formula & system & method & remark & result \\
\hline
*CH$_{3}$OH → *CH$_{2}$OH + *H on Mo(110) predosed with fluorine to 7.1 atoms nm⁻² & cell cross-section 1.12 nm^2 & RPBE//rev-vdW-DF2 & the barrier may be too high, as the path starts above the reactants' lowest state; the layer rearranges into a higher form than its reference, and a lower one may exist; any barrier to entering the layer is left out & apparent activation barrier, referenced to the gas-phase reactant 1.02 eV \\
the reaction Ir(acac)(CO)2* → Ir(acac)(CO)* + CO* on Ir(111) precovered with 7.4 O per nm² & 1.61 nm² cell, acac: acetylacetonate & r2SCAN+rVV10//rev-vdW-DF2 & the same calculation in rev-vdW-DF2 missed its lab check on clean surfaces' barriers & apparent activation barrier, referenced to the gas-phase reactant -1.84 eV; coverage-induced shift of the transition-state energy from its clean-surface value, both relative to the gas phase 1.37 eV \\
reaction TiBr4* → TiBr3* + Br* on Si-terminated C54-TiSi2(111) precovered with 8.8 Br per nm² & cell cross-section 1.36 nm^2 & optB88-vdW//rev-vdW-DF2 & the same calculation in rev-vdW-DF2 missed its lab check on clean surfaces' barriers; the layer has a lower arrangement that the search missed; the barrier may be too high, as the path starts above the reactants' lowest state; the surface itself rearranges; the layer rearranges into a higher form than its reference, and a lower one may exist; the search may have missed a lower arrangement of the layer; may include a further rebuilding of the surface; the layer is metastable; DFT didn't follow the whole path & apparent activation barrier, referenced to the gas-phase reactant 2.16 eV \\
reaction Ru(C2H5)Cp(CO)2* → Ru(cyclo[CCHCHCHCH])(C2H5)(CO)2* + H* on Ru(0001) precovered with 1.9 (Cp) per nm² & cell cross-section 1.59 nm^2 & RPBE//rev-vdW-DF2 & - & apparent activation barrier, referenced to the gas-phase reactant 0.75 eV; coverage-induced shift of the transition-state energy from its clean-surface value, both relative to the gas phase 0.60 eV \\
reaction AlH3(N(CH3)3)* → AlH2(N(CH3)3)* + H* on Al-terminated θ-CuAl2(001) precovered with 2.2 dmap per nm² & 1.83 nm² cell, dmap: 1-dimethylamino-2-propoxide & r2SCAN+rVV10//rev-vdW-DF2 & the same calculation in rev-vdW-DF2 missed its lab check on clean surfaces' barriers; the saddle has no imaginary mode on a rigid slab; the surface itself rearranges & apparent activation barrier, referenced to the gas-phase reactant -0.55 eV \\
RhCl(CO)$_{2}$* → RhCl(CO)* + CO* on Rh(111) precovered with 9.9 Si atoms/nm² & cell cross-section 1.01 nm^2 & r2SCAN+rVV10//rev-vdW-DF2 & the same calculation in rev-vdW-DF2 missed its lab check on clean surfaces' barriers; the slab's lower magnetic state isn't used & apparent activation barrier, referenced to the gas-phase reactant -3.26 eV; coverage-induced shift of the transition-state energy from its clean-surface value, both relative to the gas phase 0.56 eV \\
the reaction SiH3CH3* → SiH2CH3* + H* on Si-terminated tetragonal MoSi2(112) precovered with 14.5 F per nm² & 1.24 nm² cell & RPBE//rev-vdW-DF2 & the layer has a lower arrangement that the search missed; the surface itself rearranges; the layer rearranges into a higher form than its reference, and a lower one may exist; may include a further rebuilding of the surface & apparent activation barrier, referenced to the gas-phase reactant 1.62 eV \\
SiHF$_{3}$* → SiHF$_{2}$* + F* on Ru/Si-terminated RuSi(110) with the CsCl structure & - & optB88-vdW//rev-vdW-DF2 & the same calculation in rev-vdW-DF2 missed its lab check; the barrier may be too low, as DFT didn't follow the whole path; it probably has a faster way to split; DFT didn't follow the whole path & apparent activation barrier, referenced to the gas-phase reactant 0.72 eV \\